Calculated properties

At the r2SCAN+rVV10 level, Ba5 Bi2 Ir1 (Pnma) shows a V$_{zz}$ at the Bi nucleus of 13.2 ×10²¹ V/m², an EFG asymmetry parameter η at the Bi site of 0.38, a Bi NQCC (absolute value) of 134 MHz and a highest nuclear quadrupole resonance frequency of bismuth of 22.1 MHz.
According to r2SCAN meta-GGA, MoSi2-type Ti$_{2}$Zn (I4/mmm) has a V$_{zz}$ at the Ti nucleus of 0.82 ×10²¹ V/m², an EFG asymmetry parameter η at the Ti site of 0.00, a Ti NQCC (absolute value) of 4.89 MHz, a highest nuclear quadrupole resonance frequency of titanium of 1.05 MHz, a V$_{zz}$ at the Zn nucleus of -1.36 ×10²¹ V/m² and an EFG asymmetry parameter η at the Zn site of 0.00.
At the r2SCAN+rVV10 level, RbLaMgBr6 (P-31c) shows a V$_{zz}$ at the Br nucleus of -8.32 ×10²¹ V/m², an EFG asymmetry parameter η at the Br site of 0.73, a Br NQCC (absolute value) of 62.1 MHz and a highest nuclear quadrupole resonance frequency of bromine of 33.7 MHz.
At the r2SCAN meta-GGA level, Mg3 N4 Sr1 Ti1 (I4$_{1}$/a) shows a V$_{zz}$ at the Sr nucleus of 5.03 ×10²¹ V/m², an EFG asymmetry parameter η at the Sr site of 0.35, a Sr NQCC (absolute value) of 37.1 MHz, a highest nuclear quadrupole resonance frequency of strontium of 6.12 MHz, a V$_{zz}$ at the Ti nucleus of 4.80 ×10²¹ V/m² and an EFG asymmetry parameter η at the Ti site of 0.65.